crystal	space group	case	theory	result
rammelsbergite (NiAs2)	Pnnm	(010) surface, 8.6 Å film	r2SCAN	density of states within about 0.2 eV of the Fermi level 0.443 states/eV per atom
In2PBi	R3m	-	PBEsol	density of states within about 0.2 eV of the Fermi level 0.155 states/eV per atom; mean Fermi velocity 3.881 10⁵ m/s
SrCu2Ga	R-3m	(11-20) surface, 6.3 Å film	PBE+D4	density of states within about 0.2 eV of the Fermi level 0.627 states/eV per atom
ordered Hf₀.₂₅Ti₀.₇₅N (0 1 0)	C2/m, no. 12	film thickness 7.6 Å	r2SCAN	density of states within about 0.2 eV of the Fermi level 0.481 states/eV per atom
hafnium tantalum nitride (HfTaN₂)	P6̄m2, no. 187	(112̄0) facet, film thickness 4.6 Å	vdW-DF2	density of states within about 0.2 eV of the Fermi level 0.735 states/eV per atom
vanadium rhodium cobalt germanide (V₂RhCoGe₂)	Pmn2₁, no. 31	(1 0 0) facet, film thickness 7.4 Å	PBEsol	density of states within about 0.2 eV of the Fermi level 0.980 states/eV per atom
rock-salt ZrN (0 0 1)	-	film thickness 11.5 Å	vdW-DF	density of states within about 0.2 eV of the Fermi level 0.337 states/eV per atom
hafnium iron germanide (HfFeGe)	P6̄2m, no. 189	(101̄0) facet, film thickness 11.2 Å	r2SCAN	density of states within about 0.2 eV of the Fermi level 0.572 states/eV per atom; largest spin moment on one atom 2.654 μB